Simulation summary

ZrN (P63/mmc) by PBEsol -> B0 265 GPa; vs measured: ZrN (Fm-3m): bulk modulus 248 GPa
GeAl2HfO6 (P4/mmm) by PBE -> B0 201 GPa